Calculated properties

1. gas-phase dissociative ionization e⁻ + CrCp(NH2) → CrCp⁺ + NH2 + 2 e⁻: B2GP-PLYP-D3(BJ)//ωB97X-D3(BJ) (remark: not checked against measurements) reaction threshold energy from thermochemistry at 0 K 9.96 eV
2. AlH3(N(CH3)3) adsorbed on Mo(110) precovered with 2.9 (CH3)3CN per nm², slab cell with a surface area of 1.75 nm²: rev-vdW-DF2 (remark: this method missed its lab check on clean surfaces; it may split as it lands; an adsorbed state may be short-lived; the clean surface's cell may differ in width) adsorption energy relative to that on the clean surface (positive = destabilized) 0.89 eV
3. sinoite (Si2N2O), complex formed by phosphorus substituting for silicon and phosphorus substituting for silicon (PSi–PSi), minimum-energy configuration at every charge state: HSE (remark: not checked against measurements) (0/-2) charge transition level above the VBM at -1.5% hydrostatic volume change 5.538 eV, (0/-2) charge transition level above the VBM at +1.5% hydrostatic volume change 5.381 eV, thermodynamic transition level ε(0/-2) relative to the valence band maximum under -2% biaxial strain in the (001) plane 5.613 eV, thermodynamic transition level ε(0/-2) relative to the valence band maximum under +2% biaxial strain in the (001) plane 5.322 eV, (0/-2) charge transition level above the VBM at -1% strain under uniaxial stress along [100] 5.500 eV, (0/-2) charge transition level above the VBM at +1% strain under uniaxial stress along [100] 5.414 eV
4. ZnF2(110), ligand transfer F* + AlCl2(CH3) → Cl* + AlFCl(CH3), which hands Cl to a top Zn atom (originally bonded to 5 F), 1.65 nm² slab cell: rev-vdW-DF2//r2SCAN+rVV10 (remark: not checked against measurements) adsorption energy before reaction (negative if bound) -2.32 eV, ΔE_rxn (separated reactants → separated products) -0.55 eV
5. β-Si3N4(0001) with 6.0 NH2 and 6.0 NH per nm², band of the twist of CH2 bonded to C and N (mixed with the rock of CH3 bonded to C; one mode per cell) at the reacting site after the step N-Hf(NH2)(NEtMe)2* + NH3 → N-Hf(NH2)2(NEtMe)* + HNEtMe (earlier: Hf(NEtMe)4 binds at N-H and loses NEtMe as HNEtMe, then NH3 replaces the grafted group's NEtMe with NH2, releasing HNEtMe), 1.5 nm² cell: GGA-PBEsol (remark: not checked against measurements; the product may have lower forms; rough, from few k-points) integrated IR absorption intensity per cell, summed over both in-plane polarisations 3.0 km/mol
6. 16-formula-unit rock-salt MgO supercell with 1 B_Mg and 1 N_O, stress-free monoclinic Cm phase, most stable ordering found, pseudocubic frame with a ≤ b ≤ c: r2SCAN+rVV10 (remark: this method missed its lab check) soft-mode frequency ωs in the a direction 417 cm⁻¹, soft TO mode frequency for E ∥ b 445 cm⁻¹, soft phonon frequency for polarization along c 445 cm⁻¹, relative contribution of the soft mode to the lattice dielectric constant along a 0.15, fraction of the b-axis ionic permittivity due to the soft mode 0.10, ratio of the soft-mode dielectric strength to the ionic permittivity along c 0.10
7. gas-phase reaction CoCp(CO)2 + Si(OH)(OSiH3)3 → Co(OH)(CO)2 + Si(OSiH3)3(cyclo[CHCHCHCHCH]), second reactant: a molecular model of a lone silanol; surface modeled: silica: r2SCAN-D4//ωB97X-D3(BJ) (remark: not checked against measurements) reaction enthalpy ΔHr (298 K) 264.1 kJ mol⁻¹
8. hydroxylated monoclinic HfO2(001), with 7.6 bridging OH per nm², then modified (added HCl: 0.9 per nm²), recoil ejection of Cl from the surface, Cl recoil perpendicular to and away from the surface, outermost site, 1 Cl–Hf surface bond, cell area 1.06 nm², 0 K: RPBE on r2SCAN geometries (remark: not checked against measurements) frozen-geometry removal energy E_rem of neutral Cl 5.17 eV